First-principles data

AlAu2BaZn (I-4m2, no. 119) by r2SCAN meta-GGA → Vzz at the Ba nucleus 2.65 ×10²¹ V/m², EFG asymmetry parameter η at the Ba site 0.00, absolute value of the nuclear quadrupole coupling constant of barium 15.1 MHz, highest-frequency Ba NQR line 7.56 MHz, Vzz at the Zn nucleus 2.65 ×10²¹ V/m², EFG asymmetry parameter η at the Zn site 0.00
SrAuAl2 (Cmcm) by r2SCAN meta-GGA → lightness (L*) 75, colour parameter a* 0.00, b* (CIELAB color) -2, chroma C* 2
Fe2SbCl8 (C2/m), 121Sb Mössbauer spectrum by r2SCAN+rVV10 → Sb Mössbauer isomer shift with respect to InSb -9.81 mm/s, Sb quadrupole interaction eQV_zz 2.69 mm/s, Vzz at the Sb nucleus -6.15 ×10²¹ V/m², EFG asymmetry parameter η at the Sb site 0.13
Al3F12NaRb2 (P21/m, no. 11) by HSE06 hybrid DFT → calculated minimum vertical gap between the valence and conduction bands 9.35 eV, calculated Eg (with SOC) 9.35 eV
CaNiSi (P21/c) by r2SCAN meta-GGA → absolute value of the nuclear quadrupole coupling constant of nickel 8.08 MHz, highest-frequency Ni NQR line 4.42 MHz, Vzz at the Si nucleus -4.20 ×10²¹ V/m², EFG asymmetry parameter η at the Si site 0.89
C10H15ClCuN2O2S (P-1, no. 2) by r2SCAN+rVV10 → Cu–Cl nearest-neighbor distance 2.24 Å
NiAlTe (R3m) by r2SCAN+rVV10 → spectral reflectance R(λ) at 450 nm 40 %, spectral reflectance R(λ) at 550 nm 39 %, spectral reflectance R(λ) at 633 nm 45 %, spectral reflectance R(λ) at 650 nm 46 %
ordered Mg2.5Zn2.5Rh (C2/m, no. 12) by r2SCAN meta-GGA → DOS at the Fermi level 0.40 per eV per atom
C16H28N2O4 (P-1, no. 2) by HSE06 hybrid DFT → calculated electronic band gap 4.5 eV
CuMgPdO4 (Imma) by r2SCAN+U → maximum sphere-projected spin moment 0.70 μB, energy by which the best altermagnetic configuration is favored over the best non-altermagnetic one -11 meV per magnetic atom
Y2S3 (diyttrium trisulfide) (C2/c, no. 15) by r2SCAN+rVV10 shifted to the HSE06 gap → refractive index at 589 nm for light polarized along b 2.50, refractive index for 589 nm light polarised parallel to the a-axis 2.52, RI (λ = 589 nm, ⊥ ab plane) 2.55; vs experimental value: Y2S3 (P21/m): refractive index 2.61 (at 589 nm)
Li2Mg3MnO6 (C2/m, no. 12) by r2SCAN+U → energy above the ground-state hull 45 meV/atom, density 3.77 g cm⁻³
tetragonal CaTiO3 (I4/mcm) by r2SCAN meta-GGA → average atomic basin volume of calcium from Bader analysis 11.6 Å^3, average atomic basin volume of titanium from Bader analysis 6.6 Å^3, average atomic basin volume of oxygen from Bader analysis 12.6 Å^3
LaMnSe3 (Pnma, no. 62) by r2SCAN meta-GGA → mean net atomic charge of La from Bader analysis 1.84 e, mean net atomic charge of Mn from Bader analysis 1.18 e, mean net atomic charge of Se from Bader analysis -1.01 e
GeLiS3Sc (P21/m, no. 11) by r2SCAN+rVV10 → hole DOS effective mass 3.3 m0, effective density of states at the valence band edge at 300 K 1.5e+20 cm⁻³, energy separation between the two highest valence bands 0.73 eV
o-MoPRu by r2SCAN meta-GGA (remark: metallic, and in good metals electrons carry most of the heat) → K/G 2.24, speed of longitudinal sound waves 6.88 km/s, transverse speed of sound 3.64 km/s, average sound speed v_avg 4.07 km/s, T_Debye 509 K, minimum lattice thermal conductivity κ_min 1.4 W/m-K